Calculated properties

According to HISS + one-dimensional multiphonon theory with HSE06 coupling, a Be–vacancy defect pair (Be_{Ga}–V_{N}) in wurtzite gallium nitride (N↑ − N↓ equivalent to 1 μB at q = +1 and 0 μB at q = 0) (remark: one charge is never the lowest (negative U); other routes probably dominate; such values missed their lab check badly, and real capture can be far faster) has an electron trapping cross-section at 300 K, direct multiphonon mechanism, trap charge +1 before capture of 4.7e-20 cm².
At the r²SCAN + one-dimensional multiphonon theory with HSE06 coupling level, Au on Zr's site in monoclinic ZrO2 (space group P21/c) (net spin 1 μB at charge 0 and 0 μB at charge -1) (remark: one charge is never the lowest (negative U); the host also self-traps holes; from an extrapolated curve; other routes probably dominate; such values missed their lab check badly, and real capture can be far faster) shows a σ_p (direct multiphonon, 300 K, q = -1) of 3.1e-16 cm².